{"compound": "C5 Si3", "system": "free-standing 2D crystal", "method": "LDA", "calculated E_g (direct) [eV]": 1.211}